La2BC2 in C2/m | r2SCAN | imaginary part of the interband dielectric function at 0.5 eV 15 | imaginary part of the interband dielectric function at 0.75 eV 11 | imaginary part of the interband dielectric function at 1 eV 5.6 | imaginary part of the interband dielectric function at 1.25 eV 4.5 | imaginary part of the interband dielectric function at 1.5 eV 4.5 | imaginary part of the interband dielectric function at 2 eV 4.3
Sc₃MgPd₄ in I4/mmm, no. 139 | r2SCAN | imaginary part of the interband dielectric function at 0.5 eV 79 | imaginary part of the interband dielectric function at 0.75 eV 35 | imaginary part of the interband dielectric function at 1 eV 18 | imaginary part of the interband dielectric function at 1.25 eV 8.0 | imaginary part of the interband dielectric function at 1.5 eV 5.1 | imaginary part of the interband dielectric function at 2 eV 4.1
copper(I) hexafluoroantimonate in P3̄1c, no. 163 | r2SCAN | imaginary part of the interband dielectric function at 3 eV 0.00 | imaginary part of the interband dielectric function at 5 eV 0.49
CaMg4Ga2 in Cmmm | r2SCAN | imaginary part of the interband dielectric function at 3 eV 9.9 | imaginary part of the interband dielectric function at 5 eV 2.7
Sc₆As₃TeS₂ in C2/m, no. 12 | r2SCAN | imaginary part of the interband dielectric function at 0.5 eV 21 | imaginary part of the interband dielectric function at 0.75 eV 5.2 | imaginary part of the interband dielectric function at 1 eV 3.1 | imaginary part of the interband dielectric function at 1.25 eV 2.5 | imaginary part of the interband dielectric function at 1.5 eV 3.7 | imaginary part of the interband dielectric function at 2 eV 5.9
Ag₃Au in Pmmm, no. 47 | r2SCAN | imaginary part of the interband dielectric function at 3 eV 3.5 | imaginary part of the interband dielectric function at 5 eV 4.3
SrMg₅Zn₂ in Immm, no. 71 | r2SCAN | imaginary part of the interband dielectric function at 0.5 eV 60 | imaginary part of the interband dielectric function at 0.75 eV 41 | imaginary part of the interband dielectric function at 1 eV 28 | imaginary part of the interband dielectric function at 1.25 eV 26 | imaginary part of the interband dielectric function at 1.5 eV 28 | imaginary part of the interband dielectric function at 2 eV 15
Ca₃AgSn₃Bi₂ in P6̄2m, no. 189 | r2SCAN+rVV10 | imaginary part of the interband dielectric function at 3 eV 13 | imaginary part of the interband dielectric function at 5 eV 7.4
Nb₄NiSi in P4/mcc, no. 124 | r2SCAN | imaginary part of the interband dielectric function at 0.5 eV 72 | imaginary part of the interband dielectric function at 0.75 eV 53 | imaginary part of the interband dielectric function at 1 eV 48 | imaginary part of the interband dielectric function at 1.25 eV 44 | imaginary part of the interband dielectric function at 1.5 eV 38 | imaginary part of the interband dielectric function at 2 eV 29
Hf2FeCo3 in R-3m | r2SCAN | imaginary part of the interband dielectric function at 0.5 eV 58 | imaginary part of the interband dielectric function at 0.75 eV 47 | imaginary part of the interband dielectric function at 1 eV 39 | imaginary part of the interband dielectric function at 1.25 eV 33 | imaginary part of the interband dielectric function at 1.5 eV 35 | imaginary part of the interband dielectric function at 2 eV 30
ordered ScPdGa₁.₅Al₀.₅ in Cm, no. 8 | r2SCAN | imaginary part of the interband dielectric function at 3 eV 12 | imaginary part of the interband dielectric function at 5 eV 9.0
ZnGa₃Sb₄ in I4̄2m, no. 121 | r2SCAN+rVV10 | imaginary part of the interband dielectric function at 0.5 eV 1.4 | imaginary part of the interband dielectric function at 0.75 eV 5.9 | imaginary part of the interband dielectric function at 1 eV 7.5 | imaginary part of the interband dielectric function at 1.25 eV 5.6 | imaginary part of the interband dielectric function at 1.5 eV 2.8 | imaginary part of the interband dielectric function at 2 eV 6.4
Ir2Zn3 in C2/m | r2SCAN | imaginary part of the interband dielectric function at 3 eV 14 | imaginary part of the interband dielectric function at 5 eV 9.1
V₅Mn₄Pd in P4/mmm, no. 123 | r2SCAN | imaginary part of the interband dielectric function at 3 eV 19 | imaginary part of the interband dielectric function at 5 eV 9.8
CaPd₆Bi₄ in P6̄m2, no. 187 | r2SCAN | imaginary part of the interband dielectric function at 3 eV 10 | imaginary part of the interband dielectric function at 5 eV 6.7
CaRh₂GaSn in P4/nmm, no. 129 | r2SCAN | imaginary part of the interband dielectric function at 0.5 eV 75 | imaginary part of the interband dielectric function at 0.75 eV 51 | imaginary part of the interband dielectric function at 1 eV 33 | imaginary part of the interband dielectric function at 1.25 eV 27 | imaginary part of the interband dielectric function at 1.5 eV 23 | imaginary part of the interband dielectric function at 2 eV 17
eta-carbide-type Zr₄Pt₂O | r2SCAN | imaginary part of the interband dielectric function at 0.5 eV 56 | imaginary part of the interband dielectric function at 0.75 eV 37 | imaginary part of the interband dielectric function at 1 eV 32 | imaginary part of the interband dielectric function at 1.25 eV 28 | imaginary part of the interband dielectric function at 1.5 eV 25 | imaginary part of the interband dielectric function at 2 eV 19
CaScSn in P4/nmm | r2SCAN | imaginary part of the interband dielectric function at 3 eV 10 | imaginary part of the interband dielectric function at 5 eV 6.4
MgV₂Ru₃ in P4/mmm, no. 123 | r2SCAN | imaginary part of the interband dielectric function at 3 eV 27 | imaginary part of the interband dielectric function at 5 eV 10
Y₃Cu₂Au in P3̄m1, no. 164 | r2SCAN | imaginary part of the interband dielectric function at 3 eV 6.7 | imaginary part of the interband dielectric function at 5 eV 7.4
SrInAl in Pnma | r2SCAN | imaginary part of the interband dielectric function at 3 eV 17 | imaginary part of the interband dielectric function at 5 eV 3.5
Ti₃MnRu₂ in P4/mmm, no. 123 | r2SCAN | imaginary part of the interband dielectric function at 3 eV 26 | imaginary part of the interband dielectric function at 5 eV 14
MoNi₂Rh in Pmm2, no. 25 | r2SCAN | imaginary part of the interband dielectric function at 3 eV 29 | imaginary part of the interband dielectric function at 5 eV 8.1
Y₆InGa₂ in Immm, no. 71 | r2SCAN | imaginary part of the interband dielectric function at 0.5 eV 36 | imaginary part of the interband dielectric function at 0.75 eV 38 | imaginary part of the interband dielectric function at 1 eV 35 | imaginary part of the interband dielectric function at 1.25 eV 33 | imaginary part of the interband dielectric function at 1.5 eV 25 | imaginary part of the interband dielectric function at 2 eV 15
HfZrGe in I4/mmm | r2SCAN | imaginary part of the interband dielectric function at 0.5 eV 63 | imaginary part of the interband dielectric function at 0.75 eV 35 | imaginary part of the interband dielectric function at 1 eV 22 | imaginary part of the interband dielectric function at 1.25 eV 20 | imaginary part of the interband dielectric function at 1.5 eV 26 | imaginary part of the interband dielectric function at 2 eV 19
half-Heusler ZrNiSb | r2SCAN | imaginary part of the interband dielectric function at 0.5 eV 11 | imaginary part of the interband dielectric function at 0.75 eV 4.8 | imaginary part of the interband dielectric function at 1 eV 4.3 | imaginary part of the interband dielectric function at 1.25 eV 4.9 | imaginary part of the interband dielectric function at 1.5 eV 4.2 | imaginary part of the interband dielectric function at 2 eV 5.3
ThAuSi in P6̄m2, no. 187 | r2SCAN | imaginary part of the interband dielectric function at 3 eV 12 | imaginary part of the interband dielectric function at 5 eV 11
Ba₂Zn₃Si in Fmmm, no. 69 | r2SCAN | imaginary part of the interband dielectric function at 3 eV 7.6 | imaginary part of the interband dielectric function at 5 eV 5.8
BaGe in Cmcm | r2SCAN | imaginary part of the interband dielectric function at 0.5 eV 15 | imaginary part of the interband dielectric function at 0.75 eV 19 | imaginary part of the interband dielectric function at 1 eV 9.1 | imaginary part of the interband dielectric function at 1.25 eV 7.0 | imaginary part of the interband dielectric function at 1.5 eV 6.6 | imaginary part of the interband dielectric function at 2 eV 12
ScRu₄Ga₃ in Pmmm, no. 47 | r2SCAN | imaginary part of the interband dielectric function at 3 eV 15 | imaginary part of the interband dielectric function at 5 eV 9.9
V2MoFe in P4/mmm | r2SCAN | imaginary part of the interband dielectric function at 0.5 eV 43 | imaginary part of the interband dielectric function at 0.75 eV 41 | imaginary part of the interband dielectric function at 1 eV 41 | imaginary part of the interband dielectric function at 1.25 eV 34 | imaginary part of the interband dielectric function at 1.5 eV 32 | imaginary part of the interband dielectric function at 2 eV 30
Sc₄CoGe₈ in Pmm2, no. 25 | r2SCAN | imaginary part of the interband dielectric function at 3 eV 18 | imaginary part of the interband dielectric function at 5 eV 9.9